Relaxed structures from a DFT study of these cases:
- bulk polar (Pca21) Hf0.5Zr0.5O2; ordered alloy, stress-free
- bulk rock-salt TaN; stress-free
- a shorted capacitor of polar (Pca21) Hf0.5Zr0.5O2 (001) between Ta-ended TaN(111) electrodes; 8 cation planes thick, ordered alloy, rock-salt TaN strained to fit the film, abrupt single-domain model

They can include metastable forms, forms that only their symmetry keeps from distorting, and reference structures, such as a clean host or a free molecule. Many lattices were held, and may come from another functional. Learned potentials proposed many of the starting structures, and made any amorphous part.

A periodic stack of film and electrode (24 Hf, 30 N, 96 O, 40 Ta and 24 Zr atoms), relaxed in r2SCAN+rVV10 with its third lattice vector free:
214
Lattice="5.2453 0 0 0.0046 15.1053 0 1.6865 1.2538 31.1081" pbc="T T T"
Zr 2.58 7.513 0.001
Hf 5.231 10.043 0.073
O 0.847 1.546 0.727
O 0.857 6.577 0.673
O 3.491 10.913 0.735
O 3.52 0.957 0.774
O 3.455 5.881 0.77
O 0.859 11.665 0.812
O 1.427 3.951 1.117
O 4.151 8.526 1.105
O 1.495 8.998 1.078
O 4.077 13.579 1.079
O 1.457 14.058 1.076
O 4.091 3.534 1.185
Hf 0.214 2.557 2.481
Zr 2.836 4.876 2.503
Hf 0.232 7.569 2.466
Zr 2.86 9.985 2.486
Hf 0.224 12.679 2.476
Zr 2.843 14.993 2.465
O 4.609 0.874 3.212
O 1.98 1.584 3.179
O 4.618 5.902 3.193
O 1.985 6.615 3.154
O 4.624 10.966 3.19
O 1.977 11.661 3.201
O 3.913 3.528 3.731
O 1.258 3.927 3.71
O 3.917 8.578 3.686
O 1.262 8.967 3.678
O 3.905 13.619 3.698
O 1.272 14.025 3.704
Zr 2.511 2.542 5.022
Hf 5.136 4.899 5.012
Zr 2.517 7.592 4.994
Hf 5.144 9.941 4.992
Zr 2.512 12.627 5.02
Hf 5.132 14.973 5.01
O 3.371 0.83 5.687
O 0.736 1.567 5.701
O 3.368 5.869 5.653
O 0.746 6.61 5.683
O 3.378 10.904 5.661
O 0.746 11.64 5.704
O 1.44 3.936 6.243
O 4.09 8.563 6.237
O 1.446 8.976 6.235
O 4.084 3.526 6.254
O 4.087 13.591 6.259
O 1.439 14.009 6.255
Hf 5.469 2.566 7.529
Zr 2.846 4.92 7.527
Hf 5.479 7.617 7.519
Zr 2.854 9.952 7.532
Hf 5.48 12.639 7.54
Zr 2.857 14.97 7.549
O 4.619 0.86 8.232
O 2.002 1.604 8.171
O 4.633 5.898 8.182
O 2.001 6.653 8.171
O 4.628 10.927 8.206
O 2.008 11.684 8.179
O 3.928 3.541 8.765
O 1.282 3.945 8.765
O 3.932 8.568 8.778
O 1.283 8.992 8.783
O 3.935 13.598 8.803
O 1.289 14.018 8.796
Zr 2.531 2.551 10.035
Hf 5.142 4.913 10.028
Zr 2.506 7.615 10.057
Hf 5.121 9.936 10.064
Zr 2.51 12.623 10.082
Hf 5.137 14.949 10.075
O 3.374 0.831 10.738
O 0.748 1.576 10.696
O 3.354 5.862 10.657
O 0.734 6.628 10.709
O 3.341 10.877 10.687
O 0.712 11.669 10.704
O 4.089 3.533 11.276
O 1.45 3.931 11.273
O 4.06 8.551 11.323
O 1.419 8.988 11.323
O 4.076 13.581 11.342
O 1.435 14.015 11.336
Hf 5.477 2.554 12.511
Zr 2.848 4.936 12.532
Hf 5.483 7.63 12.577
Zr 2.849 9.941 12.619
Hf 5.481 12.605 12.597
Zr 2.882 14.952 12.616
O 4.688 0.825 13.22
O 1.991 1.594 13.24
O 4.649 5.871 13.158
O 2.006 6.652 13.19
O 4.662 10.845 13.169
O 2.039 11.72 13.153
O 3.946 3.525 13.789
O 1.279 3.928 13.783
O 3.938 8.511 13.875
O 1.286 8.982 13.877
O 3.972 13.56 13.889
O 1.332 14.018 13.87
Zr 2.534 2.627 15.013
Hf 5.12 4.953 15.024
Zr 2.483 7.568 15.141
Hf 5.052 9.854 15.137
Zr 2.457 12.588 15.136
Hf 5.147 14.91 15.115
O 3.252 10.803 15.541
O 3.512 0.938 15.551
O 3.341 5.823 15.633
O 5.856 11.659 15.568
O 5.932 6.639 15.703
O 1.065 1.358 16.096
O 1.384 3.965 16.281
O 4.104 3.549 16.363
O 1.297 8.961 16.431
O 3.946 13.674 16.417
O 1.297 13.937 16.422
O 3.932 8.462 16.506
Zr 2.658 15.256 17.397
Hf 5.551 2.648 17.544
Hf 5.313 12.54 17.503
Zr 2.839 4.723 17.616
Zr 2.697 9.943 17.627
Hf 5.515 7.624 17.687
O 4.608 10.682 17.914
O 1.941 11.83 17.892
O 4.368 1.102 18.051
O 1.783 6.338 18.134
O 4.44 6.029 18.604
N 2.894 13.914 19.042
Ta 4.481 1.532 20.023
Ta 1.822 3.007 20.041
Ta 4.531 10.573 19.968
Ta 1.963 12.083 19.962
Ta 4.347 4.51 20.195
Ta 1.833 6.043 20.16
Ta 4.31 7.47 20.317
Ta 1.812 9.041 20.296
Ta 4.494 13.526 20.311
Ta 1.796 15.054 20.276
N 5.286 2.928 21.367
N 5.39 5.986 21.394
N 5.232 9.082 21.372
N 5.446 11.99 21.361
N 2.638 10.599 21.522
N 5.208 15.181 21.458
N 2.545 4.447 21.578
N 2.555 13.583 21.644
N 2.515 7.52 21.668
O 2.401 1.488 21.787
Ta 3.551 6.001 22.75
Ta 5.904 4.447 22.785
Ta 5.921 7.545 22.8
Ta 3.607 9.059 22.807
Ta 5.946 10.554 22.802
Ta 3.62 12.068 22.796
Ta 5.91 13.571 22.814
Ta 5.795 1.497 22.932
Ta 3.585 3.011 22.905
Ta 3.577 15.072 22.935
N 1.713 5.993 23.923
N 1.736 9.032 23.944
N 1.706 2.999 24.016
N 1.742 12.073 23.96
N 1.689 15.093 24.032
N 4.188 7.507 24.246
N 4.183 4.533 24.272
N 4.189 10.551 24.26
N 4.149 13.561 24.31
N 4.137 1.486 24.418
Ta 2.328 4.545 25.448
Ta 5.254 6.012 25.433
Ta 2.344 7.507 25.39
Ta 5.244 9.034 25.405
Ta 2.319 10.553 25.408
Ta 2.282 1.501 25.505
Ta 5.209 3.033 25.518
Ta 5.239 12.06 25.45
Ta 2.299 13.565 25.48
Ta 5.215 15.033 25.526
N 3.336 6.03 26.848
N 3.343 9.035 26.815
N 3.339 3.049 26.871
N 5.938 7.502 26.908
N 5.919 10.562 26.912
N 3.301 12.044 26.853
N 3.303 15.027 26.899
N 5.91 1.468 26.989
N 5.952 4.554 26.972
N 5.895 13.531 26.981
Ta 2.469 7.56 28.225
Ta 5.097 9.011 28.222
Ta 2.434 10.511 28.225
Ta 2.465 1.49 28.284
Ta 5.099 3.043 28.32
Ta 2.461 4.501 28.285
Ta 5.03 6.058 28.267
Ta 4.99 12.015 28.264
Ta 2.398 13.559 28.315
Ta 5.065 15.058 28.353
O 6.025 7.505 29.535
O 5.91 10.534 29.525
O 3.198 6.037 29.596
O 3.191 12.002 29.598
O 5.868 13.403 29.602
O 5.933 4.709 29.654
Zr 4.235 13.836 31.039
Zr 4.205 3.71 31.067
Hf 6.816 6.173 31.104
Hf 6.828 16.311 31.073
